Calculated properties

When RbTaTeO6 in Imma is calculated with an optimally tuned hybrid (PBE-based), the tuned short-range exact-exchange mixing parameter is 24.4 % and the position variance ⟨r²⟩ − ⟨r⟩² of the tuning Wannier function is 1.24 Å². We ran an optimally tuned hybrid (PBE-based) on 1T-HfSe₂ and found that its tuned short-range exact-exchange mixing parameter is 30.5 % and its position variance ⟨r²⟩ − ⟨r⟩² of the tuning Wannier function is 2.66 Å².